Calculated properties

| crystal | space group | case | method | remark | WF [eV] | measured |
|---|---|---|---|---|---|---|
| SrMg3SnN4 | Cm | (010) surface, 5.2 Å film | WC | - | 3.51 | - |
| monoclinic CoSi | P2<sub>1</sub>/c | (0 1 0) surface, film thickness 8.7 Å | HSE06 hybrid DFT | - | 4.44 | CoSi (P213): work function 4.87 eV (polycrystal) |
| tetragonal ZrTi<sub>3</sub>N<sub>4</sub> | I4/mmm | (1 0 0) surface, film thickness 4.3 Å | DFT-LDA | - | 2.88 | - |
| hexagonal Ti<sub>4</sub>AuGaC<sub>2</sub> | P-6m2 | (11-20) surface, film thickness 7.6 Å | r2SCAN meta-GGA | - | 3.42 | - |
| Mg3Ga2Al | - | (010) film, about 7 Å thick ({001} on the underlying tetragonal axes), with Cd for the outermost Mg | HSE12+SOC | doubtful | 4.12 | - |
| Zr4Zn2S | C2/m | (100) surface, 8.9 Å film | DFT-LDA | - | 3.84 | - |
| trigonal Pt<sub>3</sub>CuAl<sub>6</sub> | P3m1 | (11-20) surface, film thickness 4.2 Å | optB88-vdW | - | 4.74 | - |
| tetragonal RuPt<sub>5</sub>Pd<sub>4</sub> | P4/mmm | (1 0 1) surface, film thickness 10.8 Å | HSE06 hybrid DFT | - | 5.01 | - |
| CePtIn | P-62m | (10-10) surface, 13.0 Å film | r2SCAN meta-GGA | - | 3.01 | - |
| Zr2V3Pt | P63/mmc | (10-10) surface, 13.2 Å film | HSE06 hybrid DFT | - | 3.51 | - |
| Y3RhIn2Al3 | P-62m | (10-10) surface, 12.3 Å film | HSE06 hybrid DFT | - | 3.52 | - |
| TiAgAl2 | P4mm | (110) surface, 4.2 Å film | HSE06 hybrid DFT | - | 4.17 | - |
| monoclinic Ba<sub>2</sub>CaIn<sub>2</sub>Sb<sub>4</sub> | C2/m | (0 1 0) surface, film thickness 10.2 Å | rev-vdW-DF2 | doubtful | 3.78 | - |
| Pt | - | (111) film, about 9 Å thick, with Pd for the outermost Pt | GGA-PBEsol | - | 5.30 | - |
| ZrNiAuAl | - | (10-10) thin film, about 11 Å thick, with palladium in place of the outermost gold | r2SCAN meta-GGA | - | 3.67 | - |
| WMoRu6 | P-3m1 | (10-11) surface, 8.3 Å film | HSE06 hybrid DFT | - | 4.75 | - |
| tetragonal NiAu<sub>4</sub> | I4/m | (1 1 0) surface, film thickness 8.9 Å | AM05 | - | 4.99 | - |
| monoclinic CuI<sub>2</sub>Br | P2<sub>1</sub>/m | (0 1 0) surface, film thickness 11.9 Å | r2SCAN+D3(BJ)-ATM | doubtful: a missing or small moment may come from starting with too little spin, or none | 6.61 | - |
| Au3Ag6In2 | - | (001) film, about 10 Å thick (on the ordered crystal's own axes), with Bi for the outermost Ag | GGA-PBEsol | doubtful | 3.87 | - |
| Pd3Ge | Pnma | (010) surface, 11.6 Å film | vdW-DF-cx | - | 4.70 | - |
| tetragonal Sc<sub>2</sub>RuPd | P4/mmm | (1 1 0) surface, film thickness 6.8 Å | HSE06 hybrid DFT | - | 3.99 | - |
| tetragonal LaY<sub>5</sub>Al<sub>4</sub> | P4/mmm | (1 1 0) surface, film thickness 7.5 Å | HSE06 hybrid DFT | doubtful: the cell's symmetry or starting geometry may have kept it from a lower structure | 3.37 | - |
| Y<sub>3</sub>PtIn<sub>3</sub>Sn<sub>2</sub> | - | (10-10) thin film, thickness t ≈ 13 Å (ordered-cell indices) | TM | - | 3.53 | - |
| orthorhombic Pd<sub>6</sub>CuAl<sub>2</sub> | Fmmm | (0 0 1) surface, film thickness 6.1 Å | r2SCAN+D3(BJ) | - | 4.80 | - |
| alpha-WB | I4<sub>1</sub>/amd | (1 0 0) surface, film thickness 7.8 Å | r2SCAN meta-GGA | - | 4.69 | - |
| NpTe | Fm-3m | (110) surface, 12.9 Å film | DFT-LDA | - | 3.39 | - |
| monoclinic Ca<sub>3</sub>PdCu | P2<sub>1</sub>/m | (0 1 0) surface, film thickness 4.2 Å | r2SCAN meta-GGA | - | 2.69 | - |
| tetragonal CdS | P4<sub>2</sub>/mnm | (1 1 0) surface, film thickness 17.5 Å | r2SCAN+SOC | doubtful | 4.83 | CdS (wurtzite, P63mc): work function 4.4 eV (n-type) |
| orthorhombic Pd<sub>4</sub>Au<sub>3</sub> | Immm | (0 0 1) surface, film thickness 9.9 Å | r2SCAN meta-GGA | - | 4.77 | - |
| Ba3Al2Sn2 | - | (100) film, about 11 Å thick, with Ga for the outermost Al | GGA-PBEsol | - | 3.11 | - |
| AgIn<sub>5</sub> | - | (010) thin film, about 13 Å thick, with gallium in place of the outermost indium | MS0 | - | 4.48 | - |
| ScAgAs2 | - | (101) film, about 11 Å thick (on the ordered crystal's own axes), with Cd for the outermost Ag | HSE06 hybrid DFT | - | 3.17 | - |